crystal; system; method; remark; result
an O vacancy near the interface of amorphous Al2O3 on amorphous InGaZnO4; 4.2 Å into the amorphous Al2O3 from interface 2, at a site bonded to 3 Al; HISS; "one site in one model; one charge is only metastable; not converged with the cell's size; a lower structure may be missing; the same calculation in HSE06 missed its lab check"; "thermodynamic transition level ε(+2/+1) relative to the valence band maximum of amorphous InGaZnO4 6.15 eV; thermodynamic transition level ε(+2/0) relative to the valence band maximum of amorphous InGaZnO4 5.41 eV"
O vacancy with added S near the amorphous SiO2/amorphous InGaZnO4 interface; 1.3 Å from interface 1 on the amorphous InGaZnO4 side; TASK; "one site in one model; a metastable level in HSE06; includes a wider rearrangement of the stack; the same calculation in HSE06 missed its lab check"; "thermodynamic transition level ε(+4/+3) relative to the valence band maximum of amorphous InGaZnO4 1.09 eV; thermodynamic transition level ε(+2/+1) relative to the valence band maximum of amorphous InGaZnO4 1.47 eV"
O_i point defect near the interface of a-HfO2 on a-InGaZnO4; at a depth of 3.9 Å in amorphous HfO2 from interface 1, bonded to 3 Hf + 1 O for q = +2 and to 3 Hf for q = -2; r2SCAN; "one site in one model; one charge is only metastable; the glass itself may hold the carrier; not converged with the cell's size; the same calculation in HSE06 missed its lab check"; "thermodynamic transition level ε(+2/+1) relative to the valence band maximum of amorphous InGaZnO4 0.12 eV; thermodynamic transition level ε(0/-1) relative to the valence band maximum of amorphous InGaZnO4 1.73 eV"